Within DFT-PBEsol, the (110) surface of La4YGa5 (space group P4/mmm, #123) (10.3 Å thick layer) is found to have a calculated E_g of 0.00 eV.

Ti4Co3Pd (space group R-3m, #166) was studied in DFT-PBEsol, where its calculated E_g equals 0.00 eV.

BaPt2Cu3 (space group P6/mmm, #191) was studied in PET-OMAD-S (machine-learned potential), where its c44 equals 56.39 GPa, its Poisson's ratio (Voigt–Reuss–Hill average) equals 0.330, its aggregate compressional wave velocity V_P equals 3.788 km s⁻¹, its transverse wave speed c_T in a polycrystalline solid equals 1.909 km s⁻¹ and its Debye temperature from elastic wave velocities equals 245.8 K.

Within SCAN+rVV10, the (110) surface of Zr2NbAu (space group P4/mmm, #123) (7.3 Å thick layer) (remark: doubtful: it includes the strain energy of another functional's geometry) is found to have a surface energy γ of 2.00 J/m^2.

Within r2SCAN+rVV10, Cs6Tl3Ti3Br17Cl (space group I4mm) is found to have a maximum spin magnetic moment on a single atom of 0.918 Bohr magnetons.

Hf3Co2Au3 (space group P-62m, #189) was studied in DFT-PBEsol, where its N(E) within ~0.2 eV of E_F equals 0.598 states/eV per atom, its modulus of rigidity (Hill average) equals 73.10 GPa, its Young's modulus E in the Hill approximation equals 192.3 GPa, its c11 equals 291.5 GPa, its c12 equals 123.8 GPa and its c13 equals 129.0 GPa.

A nanosheet of CaMgSbI (space group R-3m, #166) (1 monolayer) was studied in r2SCAN+D3(BJ), where its VBM depth below vacuum equals 5.44 eV.

Within MS-B86bl, the (10-10) surface of Nb4V2Mo3 (space group P-3m1, #164) (7.8 Å thick layer) is found to have a workfunction of 3.70 eV.